DFT results

* FeSi-type OsSi (P213): WC calculated minimum direct band gap 0.559 eV [experiment: band gap = 0.34 eV (cubic FeSi type, 300 K)]
* rhombohedral Hg₄SeTe₃ (R3̄m, No. 166): DFT-PBEsol mass per unit volume 10.11 g cm⁻³, mean nearest-neighbour (NN) spacing 2.940 Å, lattice parameter along the a axis 4.187 Å, c-axis lattice parameter 41.03 Å, mean Hg-site bond distance (CN = 6) 2.962 Å
* monoclinic Ga₆SSe₅ (Cm, No. 8): r2SCAN+D3(BJ) electron band mass 0.16 m₀
* BaAg2Ga3 (P6/mmm): DFT-PBEsol (remark: doubtful) electronic density of states near the Fermi level (within about 0.2 eV) 0.394 states/eV per atom